First-principles data

Zn₂RuY (space group I4/mmm)
functional: DFT (PBEsol)
density of states within about 0.4 eV of the Fermi level: 0.368 states/eV per atom